Formula & Symmetry & Case & Functional & Remark & Result \\
\hline
TiNi$_{3}$Ge$_{2}$ & P6$_{3}$/mmc & - & TPSS & - & DOS within ~0.4 eV of E$_{F}$ 0.707 states/eV per atom \\
Sc4CoCu3 & P4/mmm & - & DFT-LDA & without LO-TO splitting & maximum zone-center phonon frequency (no LO-TO splitting) 281 cm-1 \\
CoMn$_{3}$ & P4/nmm & - & DFT-LDA & - & heat of formation 0.0 eV atom⁻¹ \\
Cs$_{3}$ErV$_{2}$O$_{8}$ & P$\bar{3}$m1 & - & GGA-PBEsol & - & largest on-site spin moment 2.858 Bohr magnetons \\
ordered LaP$_{0.25}$Sb$_{0.25}$As$_{0.5}$ & Cmmm & under biaxial strain of -2.25% in the (001) plane, other dimensions fixed & r²SCAN & - & nearest-neighbor distance averaged over all atoms 3.025 Å; shortest Sb–neighbor distance in the first coordination shell 3.143 Å; longest Sb bond length in the first coordination shell 3.172 Å \\
La$_{4}$IrO$_{7}$ & C2/m & under uniaxial strain of -1.5% in the [010] direction & GGA-PBEsol & - & volume per atom 15 Å^3/atom \\
Mg$_{2}$SiSe$_{4}$ & Fd$\bar{3}$m & - & DFT-LDA & without LO-TO splitting & maximum zone-center phonon frequency (no LO-TO splitting) 398 cm-1 \\
HfTiMoS$_{6}$ & R3 & - & rVV10 & - & heat of formation -1.2 eV atom⁻¹ \\